DFT results

H-terminated Si(111), neutral Al atom on Si's site, in-plane supercell area 1.15 nm²
functional: RPBE//r2SCAN+rVV10
remark: r2SCAN+rVV10 missed its lab check
segregation energy from the eighth atomic layer to the top atomic layer (negative if favourable): 0.12 eV
segregation energy from the eighth atomic layer to the second atomic layer (negative if favourable): 0.11 eV
segregation energy from the eighth atomic layer to the third atomic layer (negative if favourable): -0.04 eV
segregation energy from the eighth atomic layer to the fourth atomic layer (negative if favourable): 0.00 eV
segregation energy from the eighth atomic layer to the top atomic layer, with that site's H gone to the gas as ½ H2 (negative if favourable): 0.16 eV

clean (001) surface of GaAs in the c(4×4)β structure, neutral P atom on As's site, in-plane supercell area 1.28 nm²
functional: RPBE//r2SCAN+rVV10
remark: r2SCAN+rVV10 missed its lab check
segregation energy from the eighth atomic layer to the top atomic layer (negative if favourable): 0.42 eV
segregation energy from the eighth atomic layer to the second atomic layer (a fourfold site next to two anions) (negative if favourable): 0.11 eV
segregation energy from the eighth atomic layer to the second atomic layer (a threefold site next to one anion) (negative if favourable): 0.26 eV
segregation energy from the eighth atomic layer to the fourth atomic layer (negative if favourable): -0.09 eV
segregation energy from the eighth atomic layer to the sixth atomic layer (negative if favourable): 0.01 eV